First-principles data

formula; symmetry; system; functional; remark; result; experimental value
monoclinic MgMnCrO₄; #15; -; r²SCAN+U; -; net magnetization 0.0 μ_B/atom; -
monoclinic K₂NiIrO₆; #15; -; r²SCAN+U; -; net magnetization 0.0 μ_B/atom; -
Bi2O3; Pnma; -; DFT-PBE; -; "ρ_calc 9.79 g/cc; energy above the lowest-energy combination of other phases 95 meV per atom; cohesion energy 3.98 eV per atom"; "Bi2O3 (P21/c): cohesive energy = 1735.6 kJ/mol, or 3.5977 eV per atom (298 K, standard enthalpy of atomisation); Bi2O3 (α (bismite), P21/c): density = 9.371 g/cm³ (298 K, X-ray density)"
monoclinic LiV₂O₄; #8; -; DFT (r2SCAN); -; heat of formation -2.6 eV per atom; -
monoclinic Na₂TiO₃; #9; -; DFT (r2SCAN); -; "ρ_calc 2.67 g/cc; cohesion energy 5.15 eV per atom"; Na2TiO3 (phase not stated): density = 3.19 g/cm³
trigonal Yb₃AgIn₂; #164; -; DFT (r2SCAN); -; "ρ_calc 9.17 g/cc; energy above the lowest-energy combination of other phases 0 meV per atom; cohesion energy 2.82 eV per atom; DOS(E_F) 0.77 per eV per atom"; -
rhombohedral Li₃Co₅O₈; #166; -; r²SCAN+U; -; net magnetization 0.0 μ_B/atom; -
NaMnAsPO7; P1; ion: Na, by: vacancy; the learned potential PET-OMat (on structures that it relaxed and DFT didn't); -; "sodium vacancy migration energy E_m (machine-learning interatomic potential) 0.98 eV; ML-potential V_Na diffusion barrier E_mig for transport in all three directions 2.73 eV"; -
trigonal Ti₂CrH₆; #164; -; DFT-PBE; -; atomic volume 7 Å³ per atom; -
orthorhombic La₂Co₃Ge₅; #72; -; DFT-PBE; -; net magnetization 0.1 μ_B/atom; -
Fe3O4; I41/amd; gap: HSE06, wavelength: 589, thickness: 500; r²SCAN+U with independent particles and HSE06's gap, where absorption reaches 1 per μm; by direct transitions alone, 1.88 eV above the indirect gap; absorption onset (α = 1 μm⁻¹) 2.53 eV; -
trigonal Sr₁₈Dy₇Ga₅O₃₆; #147; -; hybrid DFT (HSE06); -; heat of formation -2.9 eV per atom; -